Computed values

With DFT-r2SCAN, we obtain for an N vacancy near the interface of Si3N4 on the polar faces of Al0.25Ga0.75N (3.7 Å into the amorphous Si3N4 from interface 2, the N face, (000-1), of Al0.25Ga0.75N against Si3N4, at a site bonded to 3 Si) (remark: one site in one model; a metastable level in HSE06; includes a wider rearrangement of the stack; the carrier is trapped on other atoms nearby; not converged with the cell's size; the same calculation in HSE06 missed its lab check) a (+1/0) charge transition level above the VBM of Al0.25Ga0.75N of 1.05 eV.
With TASK, we obtain for near-interfacial oxygen vacancy in the Al2O3/Al0.25Ga0.75N(0001) system (2.7 Å into the amorphous Al2O3 from interface 1, the Ga face, (0001), of Al0.25Ga0.75N against Al2O3, at a site bonded to 4 Al) (remark: one site in one model; one charge is only metastable; not converged with the cell's size; a lower structure may be missing; the same calculation in HSE06 missed its lab check) a (+2/+1) charge transition level above the VBM of Al0.25Ga0.75N of 3.97 eV.